At the hybrid DFT (HSE06) level, the (V_O–V_O) defect complex in cubic O3Y2 (space group Ia-3, no. 206) (charge -1, spin 1/2, about C2 symmetry, nucleus: Y with 4 O at 2.31 to 2.34 Å, with the most spin) (remark: hardly checked against measurements for such a metal; the orbital term is left out, and may be large; the isotropic part lacks core polarization) shows a ⁸⁹Y HFC principal value (smallest in magnitude) of -15.1 MHz, a ⁸⁹Y HFC principal value (middle in magnitude) of -18.6 MHz and a ⁸⁹Y principal hyperfine coupling constant (largest in magnitude) of -29.6 MHz.